DFT results

DFT (r2SCAN) run on YCu4Zn2 (I4/mmm), +2.25% biaxial strain in the (001) plane, other dimensions held finished: ⟨dNN⟩ = 2.529 angstrom, smallest first-neighbour distance of yttrium = 2.875 angstrom, longest Y bond length in the first coordination shell = 3.028 angstrom